Calculated properties

aniline adsorbed on bare monoclinic WO3(001) (molecular adsorption, coverage 0.92 nm⁻²) was studied in r²SCAN+rVV10, where its d_min(N_ads-W_surf) equals 2.38 angstrom, its shortest H-bond distance r(H···O), adsorbate N-H donor equals 2.07 angstrom, its largest change in C-N bond length on adsorption equals 0.051 angstrom, its largest change in N-H bond length on adsorption equals 0.014 angstrom and its largest C-C bond length change, adsorbed minus free molecule equals -0.010 angstrom.

HfCp(NMe2)3 adsorbed on W(110), with half a layer of O in threefold hollows (2×1) (molecular adsorption, coverage 0.88 nm⁻²) was studied in r²SCAN+rVV10 (remark: at best metastable, as a reacted form is lower in r2SCAN+rVV10), where its d_min(N_ads-W_surf) equals 2.35 angstrom, its d_min(Hf_ads-O_surf) equals 2.20 angstrom, its largest change in Hf-N bond length on adsorption equals 0.262 angstrom, its largest change in Hf-C bond length on adsorption equals 0.100 angstrom and its largest change in C-N bond length on adsorption equals 0.041 angstrom.